Calculated properties

| Compound | Case | Functional | Remark | H − H(AbC AcB) [meV per unit cell] | Interlayer spacing d (between the facing atomic planes) [angstrom] |
|---|---|---|---|---|---|
| AbC CbA-stacked bilayer PtS<sub>2</sub> with antiparallel layer orientation | 4 GPa out-of-plane compression, bottom-to-top site notation, anions capitalized | r2SCAN+rVV10 | not checked against measurements | 304.52 | 3.292 |
| AbC CbA-stacked bilayer SnS<sub>2</sub> with antiparallel layer orientation | 4 GPa out-of-plane compression, bottom-to-top site notation, anions capitalized | rev-vdW-DF2 | not checked against measurements; sensitive to the choice of valence shells | 299.82 | 3.255 |